Calculated properties

- Na2O2 (space group P-62m): HSE06+D3 formation enthalpy -1.20 eV atom⁻¹ [experiment: formation enthalpy = -504.6 kJ/mol (298 K)]
- V5Ge3 (space group I4/mcm): PBEsol formation enthalpy -0.44 eV atom⁻¹ [experiment: formation enthalpy = -331.8 kJ/mol (tetragonal, 298 K)]